Calculated properties

| Compound | Space group | Case | Method | Result | measured |
|---|---|---|---|---|---|
| FeNi2 | I4/mmm | - | PBEsol | unit-cell parameter a 2.471 Å; lattice constant c 10.44 Å | - |
| LaYAl2O6 | R32 | Cd atom occupying an Al lattice site, substituted fraction x = 1/8 | r2SCAN | unit-cell parameter a 5.381 Å; lattice constant c 13.15 Å; average distance from the dopant site to its 6 nearest neighbors 2.149 Å; ΔV/V (per-atom volumes) 4.266 % | - |
| GeSb2S4 | - | ultrathin sheet | rev-vdW-DF2 | unit-cell parameter a 3.841 Å; geometric thickness (center to center of the outermost atoms) 10.06 Å | - |
| GeSi5N8 | I-4 | C atom occupying a N lattice site (next to 1 Ge and 2 Si), substituted fraction x = 1/16 | PBE | unit-cell parameter a 6.562 Å; lattice constant c 6.609 Å; average distance from the dopant site to its 3 nearest neighbors 1.845 Å; ΔV/V (per-atom volumes) 1.160 % | - |
| GaSb | - | - | PBE | unit-cell parameter a 6.218 Å; density 5.291 g/cm3; mean nearest-neighbor separation 2.692 Å; mean nearest-neighbour (NN) distance of gallium for a coordination number of 4 2.692 Å | a = 6.095 Å (diamond-like), density = 5.61 g/cm³ (300 K) |
| TiNb2CN2 | I4mm | - | PBE | unit-cell parameter a 3.111 Å; lattice constant c 13.16 Å; density 7.136 g/cm3; mean nearest-neighbor separation 2.154 Å; closest atom–atom distance 2.074 Å | - |
| ScAlSe3 | P3m1 | Cd atom occupying an Al lattice site, substituted fraction x = 1/7 | r2SCAN+D3(BJ) | unit-cell parameter a 3.856 Å; lattice constant c 9.623 Å; average distance from the dopant site to its 4 nearest neighbors 2.621 Å; ΔV/V (per-atom volumes) 1.484 % | - |
| Ag4Br3Cl | Pm-3m | - | PBE | unit-cell parameter a 5.786 Å | - |